## the reaction IrCp(CO)2* + H* → Ir(CO)2* + CpH* on Ir(211)
RPBE//rev-vdW-DF2 results
remark: this method puts whole depositions too far uphill; a pose with a barely broken bond is lower
reaction energy for separately adsorbed reactants and products: -0.92 eV

## gaseous Mo(CO)5(OH2), name: aquapentacarbonylmolybdenum
ωB97M-V//ωB97X-D3(BJ) results
remark: not checked against measurements
E(neutral) − E(anion) with both at the neutral equilibrium geometry: 0.70 eV
adiabatic electron affinity (anion is a weakly bound complex of fragments): 1.30 eV
vertical detachment energy of the anion (weakly bound fragments): 2.38 eV

## Ge (Fd-3m) doped with 1.85 at.% substitutional In (8.1×10²⁰ cm⁻³), periodic array of neutral dopants, at the undoped r2SCAN lattice, conduction band edge taken at L
DFT (r2SCAN) results
remark: the same calculation in HSE06 missed its lab check
spin-orbit-induced change in the Drude effective mass of the dopant-free host with the same number of holes in rigid bands: 13 %

## ScF3(100) slab at its fivefold-coordinated site, reaction Sc* + 3 F* + NH3(g) → Sc vacancy + ScF3(NH3)(g) at a top Sc atom (originally bonded to 5 F), simulation cell with a 1.62 nm² cross-section parallel to the surface
HSE06-D3(BJ)//r²SCAN+rVV10 results
remark: not checked against measurements; the vacancy's form may be peculiar to r2SCAN+rVV10
overall energy of reaction per atom etched: 4.35 eV

## single Sn atom on free-standing graphene with a C monovacancy
HSE06+rVV10 on r²SCAN+rVV10 geometries results
remark: the same calculation in r2SCAN+rVV10 missed its lab check
E_ads at the most favorable site, referenced to the isolated atom, positive for binding: 4.82 eV
saddle-point energy for passing through, measured from the free-atom limit: -0.69 eV
ΔE_min (ref. adatom on pristine sheet): -4.36 eV
transition-state energy for passing through the sheet, relative to an adatom on the pristine sheet: -0.23 eV

## one added water molecule (whole or as two hydroxyls) in amorphous In-Ga-Zn oxide (In:Ga:Zn = 1:4:1), at a site beside a void where it rests at charge 0 as two hydroxyls, with O bonded to Ga at 1.97 Å, In at 2.19 Å, and O bonded to Ga at 1.97 Å, Ga at 2.04 Å, Zn at 2.44 Å, Fermi level at the conduction band minimum, against water vapour
hybrid DFT (HSE06) results
remark: a learned potential made the glass; not checked against measurements, and a related check on crystals missed; without dispersion; one site in one model; includes a lasting rearrangement of the glass
formation energy in charge state 0: -0.51 eV

## the gas-phase dissociative electron attachment e⁻ + VMe2 → VMe⁻ + CH3
B2GP-PLYP-D3(BJ)//ωB97X-D3(BJ) results
remark: not checked against measurements
minimum energy thermochemically required for the reaction at 0 K: 1.78 eV

## bare W(110), reaction MoCl5 → MoCl4* + Cl* at a full inhibitor layer of trimethoxy(propyl)silane (bound by Si(nPr)(OMe)3 → SiC5H13O2* + CH2O* + ½ H2; 2.0 per nm²), less one molecule per cell,, 1.48 nm² cell, gas at 10 Pa
transition-state theory on optB88-vdW//r²SCAN+rVV10 results
remark: not checked against measurements; from a constrained structure, not a true saddle; its electronic state is in doubt; other bonds change too; the reference layer relaxed to a lower form; with estimated vibrations
Arrhenius activation energy of the surface reaction starting from the adsorbed state at 400 °C: 0.63 eV
common logarithm of the forward reaction rate coefficient (per second, from the adsorbed state) at 400 °C: 8.5
log10 of the forward rate per site in s⁻¹ at 400 °C, ignoring the reverse reaction: 4.1

## MeOH adsorbed on bare monoclinic WO3(001), coverage 0.92 per nm², intact
RPBE-D3//r²SCAN+rVV10 results
adsorbate binding energy E_b (more negative = stronger binding): -0.88 eV

## hydroxylated rutile SnO2(110), with 4.7 terminal OH and 4.7 bridging OH per nm², reaction O-H* + Sn(NMe2)4 → O-Sn(NMe2)3* + HNMe2 (first ligand exchange), 1.29 nm² cell
HSE06-D3(BJ)//r²SCAN+rVV10 results
remark: r2SCAN+rVV10 missed its lab check on barriers; a barrierless path may exist; other bonds change too; sensitive to the slab's thickness
activation energy of the reverse reaction starting from the adsorbed products: 0.83 eV
energetic span δE, max(E_j − E_i) with state j after state i, desorption included: 0.72 eV

## an adatom of Ni on free-standing monolayer 1T-PtSe2
r²SCAN+rVV10 + spin-orbit coupling results
remark: such values missed their lab check
charge-state transition level (+2/+1) referenced to the VBM: -0.80 eV
charge-state transition level (+2/+1) under the CBM: 2.20 eV
(+2/+1) transition level referenced to vacuum: -6.55 eV
charge-state transition level (+1/0) referenced to the VBM: 0.32 eV
charge-state transition level (+1/0) under the CBM: 1.08 eV
(+1/0) transition level referenced to vacuum: -5.43 eV

## gaseous CuHF⁻, singlet, anion of: fluorohydridocopper
ωB97X-D3(BJ) results
ZPVE: 0.198 eV

## SiClI3 adspecies on the Si termination of C54 TiSi2(111)
optB88-vdW//rev-vdW-DF2 results
remark: the same calculation in rev-vdW-DF2 missed its lab check
adsorption energy ΔE_ads (exothermic negative): -0.81 eV
formation energy w.r.t. HCl(g) + SiH4(g) + HI(g) + H2(g): -3.64 eV

## 3-cation-layer free-standing (11-20) slab of hexagonal wurtzite GaN (P63mc), no adsorbates
one-shot HSE06 on r²SCAN+rVV10 orbitals and geometries results
remark: not checked against measurements
surface energy (mean of both faces): 2.0 J m⁻²
ΔE vs. bulk WZ (P63mc): 1172.1 meV per cation

## a-HfO2 (6.7 OH/nm²), inhibitor layer of butanoic acid (bound by nPrCOOH + OH* → C4H7O2* + H2O), cell footprint 1.19 nm²
r²SCAN+rVV10 results
remark: this method missed its lab check on layers' densities and losses; one patch of a glass that a learned potential made
reaction energy per added molecule from 0 to 0.8 per nm²: -0.64 eV
reaction energy per added molecule from 0.8 to 1.7 per nm²: -0.70 eV
reaction energy per added molecule from 1.7 to 2.5 per nm²: -0.97 eV
reaction energy per added molecule from 2.5 to 3.3 per nm²: -1.17 eV
reaction energy per added molecule from 3.3 to 4.2 per nm²: -0.37 eV
reaction energy per added molecule from 4.2 to 5 per nm²: -0.16 eV

## α-cristobalite SiO2(101) with 4.9 single Si-OH groups per nm², reaction O-MoCl4* + H2O → O-MoCl3(OH)* + HCl (co-reactant's ligand exchange; following O-H* + MoCl5 → O-MoCl4* + HCl; the grafted Mo is bonded to one O of the surface), cell cross-section 1.63 nm² parallel to the surface
transition-state theory on HSE06-D3(BJ)//r²SCAN+rVV10 with a ωB97M-V cluster correction results
remark: r2SCAN+rVV10 missed its lab check on barriers; a lower path may exist; the products lie above the transition state
log10 of the rate constant in s⁻¹ from the adsorbed state at 400 °C: 5.4